Computed values

formula & symmetry & method & result \\
\hline
C₄H₅DyN₂O₇S & No. 14 & r2SCAN+rVV10 & principal EFG component V_zz at the S site 2.03 ×10²¹ V/m²; EFG asymmetry parameter η at the S site 0.97; magnitude of C_Q(S) 3.40 MHz; highest S NQR frequency 1.95 MHz \\
C₁₉H₁₆N₄S & No. 2 & r2SCAN+rVV10 & formation enthalpy 0.0 eV/atom \\
K4Au2IBr & P2/m & r2SCAN+rVV10 & computed minimum vertical gap between the valence and conduction bands 2.96 eV; computed band-gap energy (incl. SOC) 2.86 eV \\
Co1 Ir2 Rh1 & No. 8 & r2SCAN & Fermi-level DOS including spin-orbit effects 0.90 per eV per atom; spin-orbit-corrected cohesive energy E_coh 5.67 eV/atom \\
O6 Re1 Sr2 Zn1 & No. 87 & r2SCAN & bare plasma frequency ω_pl 0.91 eV; v_F,rms 1.25 ×10⁵ m/s; figure of merit ρ_0λ 83.8 ×10⁻¹⁶ Ω m²; lowest Drude plasma frequency 0.82 eV; largest principal value of ω_p 0.95 eV; resistivity–mean free path product along the best axis 80.6 ×10⁻¹⁶ Ω m² \\
Li2 Mn1 Se4 Si1 & No. 31 & r2SCAN & c-axis hole mass m_h,c 1.3 m₀; b-axis hole effective mass 3.2 m₀; hole mass along the a-axis 3.7 m₀ \\
O8 Pu1 Te2 Tl2 & No. 2 & r2SCAN+rVV10 & average atomic basin volume of thallium from Bader analysis 28.8 Å3; average atomic basin volume of plutonium from Bader analysis 13.8 Å3; average atomic basin volume of tellurium from Bader analysis 19.6 Å3; average atomic basin volume of oxygen from Bader analysis 14.9 Å3 \\
La2 O4 Se1 Si1 & No. 57 & r2SCAN & average Bader charge of La 2.14 e; average Bader charge of Si 3.30 e; average Bader charge of O -1.58 e; average Bader charge of Se -1.27 e \\